inverse spinel Zn2SnO4 [P4_122], Zr replacing Zn (Zr_{Zn}), Wyckoff 4a site, 6-fold coordinated by O, mean neighbour distance 2.13 Å by DFT (r2SCAN) -> shortest Zr–O separation, defect charge +2 2.02 Å, Zr dopant offset from the lattice site at q = +2 0.10 Å